Computed values

[PBEsol+U] CaLa₂RhO₆ [P2₁/c]: position of the strongest infrared absorption band = 521 cm^-1, IR intensity of the most intense mode = 1365 km/mol, total IR intensity = 9134 km/mol, highest polar LO phonon frequency = 638 cm^-1
[DFT (r2SCAN)] TiGeO₄ [P2₁/c]: position of the strongest infrared absorption band = 372 cm^-1, IR intensity of the most intense mode = 2570 km/mol, total IR intensity = 9544 km/mol, highest polar LO phonon frequency = 802 cm^-1
[DFT (r2SCAN)] BaCa₆O(PO₄)₄ [R-3m]: position of the strongest infrared absorption band = 1033 cm^-1, IR intensity of the most intense mode = 4427 km/mol, total IR intensity = 18111 km/mol, highest polar LO phonon frequency = 1137 cm^-1
[PBEsol+U] MgNb3O8 [Cm]: position of the strongest infrared absorption band = 406 cm^-1, IR intensity of the most intense mode = 2000 km/mol, total IR intensity = 17249 km/mol, highest polar LO phonon frequency = 971 cm^-1
[DFT (r2SCAN)] samaria (Sm₂O₃) [Ia-3]: position of the strongest infrared absorption band = 263 cm^-1, IR intensity of the most intense mode = 1772 km/mol, total IR intensity = 4172 km/mol, highest polar LO phonon frequency = 582 cm^-1
[DFT (r2SCAN)] calcite-type sodium nitrate: position of the strongest infrared absorption band = 1377 cm^-1, IR intensity of the most intense mode = 1807 km/mol, total IR intensity = 2075 km/mol, highest polar LO phonon frequency = 1487 cm^-1
[DFT (r2SCAN)] BaCu₂GeS₄ [P3₁21]: position of the strongest infrared absorption band = 386 cm^-1, IR intensity of the most intense mode = 314 km/mol, total IR intensity = 1783 km/mol, highest polar LO phonon frequency = 401 cm^-1
[r2SCAN+rVV10 and r2SCAN] SrGaAlSe₄ [P4/nbm]: position of the strongest infrared absorption band = 240 cm^-1, IR intensity of the most intense mode = 553 km/mol, total IR intensity = 1694 km/mol, highest polar LO phonon frequency = 419 cm^-1
[r2SCAN+rVV10 and PBEsol+U] Zn₂MnTe₃ [Cc]: position of the strongest infrared absorption band = 177 cm^-1, IR intensity of the most intense mode = 168 km/mol, total IR intensity = 790 km/mol, highest polar LO phonon frequency = 212 cm^-1
[r2SCAN+U and PBEsol+U] CuCr₃O₈ [C2/m]: position of the strongest infrared absorption band = 746 cm^-1, IR intensity of the most intense mode = 4677 km/mol, total IR intensity = 14790 km/mol, highest polar LO phonon frequency = 960 cm^-1
[r2SCAN+U and HSE06] La₂MgMnO₆ [R-3]: position of the strongest infrared absorption band = 377 cm^-1, IR intensity of the most intense mode = 2139 km/mol, total IR intensity = 9280 km/mol, highest polar LO phonon frequency = 717 cm^-1
[r2SCAN+U and HSE06] ZnMnF5 [C2/c]: position of the strongest infrared absorption band = 602 cm^-1, IR intensity of the most intense mode = 698 km/mol, total IR intensity = 2147 km/mol, highest polar LO phonon frequency = 732 cm^-1
[DFT (r2SCAN)] CuNb3O8 [P21/c]: position of the strongest infrared absorption band = 541 cm^-1, IR intensity of the most intense mode = 2442 km/mol, total IR intensity = 21820 km/mol, highest polar LO phonon frequency = 849 cm^-1
[r2SCAN and PBEsol+U] Ag₂Cr₂SnS₆ [C2/m]: position of the strongest infrared absorption band = 316 cm^-1, IR intensity of the most intense mode = 758 km/mol, total IR intensity = 2351 km/mol, highest polar LO phonon frequency = 405 cm^-1
[r2SCAN+U and HSE06] ZnNi₂WO₆ [R3]: position of the strongest infrared absorption band = 668 cm^-1, IR intensity of the most intense mode = 1925 km/mol, total IR intensity = 8301 km/mol, highest polar LO phonon frequency = 831 cm^-1
[DFT (r2SCAN)] ZnPdTeO₆ [P-31c]: position of the strongest infrared absorption band = 530 cm^-1, IR intensity of the most intense mode = 3201 km/mol, total IR intensity = 5385 km/mol, highest polar LO phonon frequency = 694 cm^-1